MgZnO2 (Cmmm), -0.8% biaxial strain in the (001) plane | GGA-PBE | lowest q = 0 optical phonon frequency ν_opt (minus sign if imaginary) 70.18 cm-1
NbTaC2 (#123) | GGA-PBE | lowest q = 0 optical phonon frequency ν_opt (minus sign if imaginary) 176.1 cm-1